Li3As (P63/mmc, no. 194), (0001) facet, d_slab = 11.7 Å by GGA-PBEsol -> average nearest-neighbor distance 2.524 angstrom, distance between the top and bottom atomic planes of the slab 10.14 angstrom, minimum nearest-neighbour distance 2.496 angstrom
hexagonal close-packed Al, substitutional tin dopant, 1/48 substitution by r²SCAN -> DOS within ~0.4 eV of EF 0.410 states/eV per atom
ordered In0.5Al0.5S (C2/m, no. 12), (110) facet, d_slab = 15.2 Å by GGA-PBEsol -> ionization potential 5.05 eV
Hf2ZrSnSe8 (P3m1, no. 156), indium on the tin site, 1/4 substitution by r2SCAN+rVV10 (remark: doubtful: it includes the strain energy of another functional's geometry) -> energy of substitution 0.30 eV
AgInGeSe4 (I-4, no. 82), neutral silver monovacancy, vs. pure elements, 35 atoms/cell by r²SCAN -> defect formation energy 1.31 eV
GeO2 (Pnma, no. 62) by HSE12 -> computed band gap 5.61 eV [experiment: GeO2 (rutile, P42/mnm): band gap = 4.68 eV]
Sb4SiSe4S4 (Imm2, no. 44) by MN15-L -> median optical transition energy 3.924 eV
BaMg3 (Fm-3m), (110) surface, 16.5 Å film by r²SCAN -> average nearest-neighbor distance 3.272 angstrom, distance between the top and bottom atomic planes of the slab 15.32 angstrom, minimum nearest-neighbour distance 3.068 angstrom